First-principles data

Compound; Symmetry; Method; Signed inversion gap at the HSE06 level (positive if normal, negative if inverted) [eV]; Spin-orbit splitting of the valence top by HSE06 [eV]; Height of the fourfold level over the branch point by HSE06 [eV]
zinc-blende GaSb; -; HSE06 with spin-orbit coupling; 0.64; 0.78; 0.18
KNa2Bi intermetallic; Fm-3m; HSE06 with spin-orbit coupling; -0.07; 1.97; -0.27